C₁₁H₈IN₃O (#2) | r2SCAN+rVV10 | energy above hull: 281 meV/atom | cohesive energy: 5.13 eV/atom | density: 2.10 g/cm³ | formation energy with spin-orbit coupling: -0.035 eV/atom
ClF (#14) | r2SCAN+rVV10 | electrons per atom (filled shells, Cl 3p): 4.5 | band centre from the valence band top (filled shells, Cl 3p): -2.36 eV | electrons per atom (filled shells, F 2p): 5.1 | band centre from the valence band top (filled shells, F 2p): -3.98 eV